When a Sb-on-Ga antisite defect (Sb_Ga) in ordered Ga0.875Al0.125Sb [F-43m] (position 4a, x/a = 0, y/b = 0, z/c = 0) is calculated with HSE06 (remark: further charges may be stable), the (2+/1+) defect level above the top of the valence band is 0.45 eV, the (2+/1+) defect level below the bottom of the conduction band is 0.48 eV, the (1+/0) defect level above the top of the valence band is 0.82 eV and the (1+/0) defect level below the bottom of the conduction band is 0.11 eV.
We ran r2SCAN+rVV10 with HSE06 band edges on Te on P's site in CuIn3P2Te2 [P-4m2] and found that its (1+/0) defect level above the top of the valence band is 0.80 eV and its (1+/0) defect level below the bottom of the conduction band is 0.01 eV.
When Mg at the Y position (Mg_Y) in orthorhombic AlYO3 is calculated with DD-RSH-CAM (remark: further charges may be stable), the (1+/1-) defect level above the top of the valence band is 1.86 eV and the (1+/1-) defect level below the bottom of the conduction band is 7.08 eV.
When Al at the Zn position (Al_Zn) in ZnSrAsF [P4/nmm] is calculated with r2SCAN with HSE06 band edges (remark: further charges may be stable), the (1+/0) defect level above the top of the valence band is 1.49 eV and the (1+/0) defect level below the bottom of the conduction band is 0.01 eV.
When O vacancy in Sc2Mo3O12 [Pbcn] (site 8d at 0.24 0.32 0.49) is calculated with DD-RSH-CAM (remark: further charges may be stable), the (2+/1+) defect level above the top of the valence band is 4.72 eV, the (2+/1+) defect level below the bottom of the conduction band is 2.67 eV, the (1+/0) defect level above the top of the valence band is 5.46 eV and the (1+/0) defect level below the bottom of the conduction band is 1.93 eV.
We ran r²SCAN on the F-H pair (F_O–H_i) in zircon-type HfSiO4 (remark: the host may rearrange around F_O–H_i(-2); some electrons of F_O–H_i(-4) may be the host's own) and found that its (2-/4-) defect level above the top of the valence band is 6.01 eV.
When the C-Na pair (C_Si–Na_i) in low quartz (SiO2) is calculated with HSE06 (remark: C_Si–Na_i can rearrange into a lower defect), the (2+/1+) defect level above the top of the valence band is 0.09 eV, the (2+/1+) defect level below the bottom of the conduction band is 7.69 eV, the (1+/0) defect level above the top of the valence band is 5.77 eV and the (1+/0) defect level below the bottom of the conduction band is 2.02 eV.
We ran HSE06 on N at the S position (N_S) in BiAgS2 [R-3m] and found that its (0/1-) defect level above the top of the valence band is 0.00 eV and its (0/1-) defect level below the bottom of the conduction band is 1.11 eV.
When the In vacancy (V_In) in wurtzite InAs [P6_3mc] is calculated with HSE06, the (1+/0) defect level above the top of the valence band is 0.47 eV and the (1+/0) defect level below the bottom of the conduction band is 0.00 eV.
When Ni on Ca's site in CaBi2O4 [C2/c] (site 8f at 0.21 0.21 0.34) is calculated with r2SCAN with HSE06 band edges, the (2+/1+) defect level above the top of the valence band is 0.52 eV, the (2+/1+) defect level below the bottom of the conduction band is 3.15 eV, the (1+/0) defect level above the top of the valence band is 1.31 eV and the (1+/0) defect level below the bottom of the conduction band is 2.36 eV.
We ran r2SCAN with HSE06 band edges on a native O interstitial (O_i) in BeNa2SiO4 [P2_1/c] and found that its (1+/0) defect level above the top of the valence band is 1.06 eV, its (1+/0) defect level below the bottom of the conduction band is 5.46 eV, its (0/1-) defect level above the top of the valence band is 3.69 eV, its (0/1-) defect level below the bottom of the conduction band is 2.83 eV, its (1-/2-) defect level above the top of the valence band is 4.45 eV and its (1-/2-) defect level below the bottom of the conduction band is 2.07 eV.
When the H interstitial (H_i) in NASICON-type RbSn2P3O12 is calculated with HSE06, the (1+/1-) defect level above the top of the valence band is 4.53 eV and the (1+/1-) defect level below the bottom of the conduction band is 1.17 eV.
We ran DD-RSH-CAM on La at the Th position (La_Th) in β-ThCl4 (remark: further charges may be stable) and found that its (0/1-) defect level above the top of the valence band is 1.38 eV and its (0/1-) defect level below the bottom of the conduction band is 5.39 eV.
When Mg vacancy in SrMgSi [Pnma] is calculated with r2SCAN with HSE06 band edges, the (0/1-) defect level above the top of the valence band is 0.01 eV, the (0/1-) defect level below the bottom of the conduction band is 0.35 eV, the (1-/2-) defect level above the top of the valence band is 0.03 eV and the (1-/2-) defect level below the bottom of the conduction band is 0.32 eV.
When Ni at the Te position (Ni_Te) in CaTe2O5 [P2_1/c] (Wyckoff position 4e at (0.35, 0.14, 0.49)) is calculated with DD-RSH-CAM, the (1+/2-) defect level above the top of the valence band is 2.36 eV, the (1+/2-) defect level below the bottom of the conduction band is 3.83 eV, the (2-/4-) defect level above the top of the valence band is 5.19 eV and the (2-/4-) defect level below the bottom of the conduction band is 1.00 eV.
When Se on As's site in anorpiment (As2S3) [P-1] (site 2i at 0.06 0.14 0.33) is calculated with HSE06, the (1+/0) defect level above the top of the valence band is 1.14 eV, the (1+/0) defect level below the bottom of the conduction band is 1.50 eV, the (0/1-) defect level above the top of the valence band is 1.32 eV and the (0/1-) defect level below the bottom of the conduction band is 1.32 eV.
When As at the Se position (As_Se) in Ge4Se9 [Pca2_1] (position 4a, x/a = 0.15, y/b = 0.3, z/c = 0.09) is calculated with DD-RSH-CAM, the (1+/0) defect level above the top of the valence band is 1.10 eV, the (1+/0) defect level below the bottom of the conduction band is 1.92 eV, the (0/1-) defect level above the top of the valence band is 1.83 eV and the (0/1-) defect level below the bottom of the conduction band is 1.19 eV.
When Zr at the Y position (Zr_Y) in Y4N2S3 [Pnnm] (4g (0.21, 0.44, 0)) is calculated with HSE06 (remark: further charges may be stable), the (1+/0) defect level above the top of the valence band is 1.80 eV and the (1+/0) defect level below the bottom of the conduction band is 0.32 eV.
When the O vacancy (V_O) in NaBr·2H2O [P2_1/c] (Wyckoff position 4e at (0.21, 0.69, 0.83)) is calculated with r2SCAN+rVV10 with HSE06 band edges (remark: further charges may be stable), the (2+/0) defect level above the top of the valence band is 1.03 eV and the (2+/0) defect level below the bottom of the conduction band is 4.71 eV.
We ran DD-RSH-CAM on Mo at the vanadium position (Mo_V) in VInO4 [Cmcm] (remark: further charges may be stable) and found that its (1+/0) defect level above the top of the valence band is 4.71 eV and its (1+/0) defect level below the bottom of the conduction band is 1.67 eV.
We ran r2SCAN with HSE06 band edges on C at the P position (C_P) in CdSiAsP [Cc] and found that its (0/1-) defect level above the top of the valence band is 0.02 eV and its (0/1-) defect level below the bottom of the conduction band is 1.79 eV.
We ran r2SCAN+rVV10 with HSE06 band edges on N at the O position (N_O) in C8H8O2 [P2_1/c] (Wyckoff position 4e at (0.24, 0.72, 0.47)) and found that its (0/1-) defect level above the top of the valence band is 2.06 eV and its (0/1-) defect level below the bottom of the conduction band is 1.63 eV.
We ran DD-RSH-CAM on the H interstitial (H_i) in ordered Mg0.5Cd0.5Te [Cm] and found that its (1+/1-) defect level above the top of the valence band is 1.55 eV and its (1+/1-) defect level below the bottom of the conduction band is 1.38 eV.
When Nb at the W position (Nb_W) in W2CuYO8 [P-1] is calculated with HSE06 (remark: further charges may be stable), the (0/1-) defect level above the top of the valence band is 0.66 eV and the (0/1-) defect level below the bottom of the conduction band is 1.70 eV.